Simulation summary

A Te substitutional on Br (site 1 of 2) in Br3Cs4H [No. 65] (5.56% Te doping) was studied in SOGGA, where its net spin magnetic moment per cell equals 1.002 μB and its largest local spin magnetic moment μ_spin equals 0.350 μB.
A Ge substitutional on In in BaCa2In2Mg2 [No. 166] (1/8 substitution) was studied in r2SCAN, where its average DOS within approximately ±0.4 eV of the Fermi level equals 0.458 states/eV per atom.